DFT results

* Ru$_{2}$Al$_{3}$ (I4/mmm), neutral vacancy on the Al sublattice (V$_{Al}$) (next to 9 Al and 5 Ru), 45-atom supercell: GGA-PBEsol density of states within about 0.4 eV of the Fermi level 0.388 states/eV per atom